Computed values

With r2SCAN+U, we obtain for CaCu3Mn3RuO12 in R-3 an enthalpy of formation of -1.6 eV atom⁻¹.

Calculations on TlUF6 in Fm-3m with r2SCAN+U yield a site-projected magnetic moment of U of 0.88 μ_B.

With r2SCAN, we obtain for SrNiSn3 in I4mm a DOS(EF) of 0.34 per eV per atom.

Calculations on NaY3SiS7 in P63 with r2SCAN yield an energy offset between the first and second valence bands of 0.00 eV.

With r2SCAN+U, we obtain for CeCo2CmO6 in P21 a Cm-site μ_spin magnitude (incl. SO coupling) of 6.14 μ_B and a total spin magnetic moment with spin-orbit coupling of 5.83 μB per formula unit.

Calculations on C9H17Cl4N3O5Pt in P-1 with r2SCAN+rVV10 yield a shortest H–O distance of 0.97 Å, a shortest N–H distance of 1.02 Å, a shortest H–C distance of 1.08 Å, a shortest N–O distance of 1.22 Å, a shortest N–C distance of 1.29 Å and a closest C–C contact distance of 1.38 Å.

Calculations on magnesium cyanamide (MgCN2) in I-42d with r2SCAN yield a hull distance of 94 meV atom⁻¹, an atomisation energy per atom of 5.39 eV atom⁻¹ and a density ρ of 1.94 g/cm^3.

With r2SCAN+U+rVV10, we obtain for KMgCoCl5 in C2/c a net spin moment of 0.0 μ_B/atom.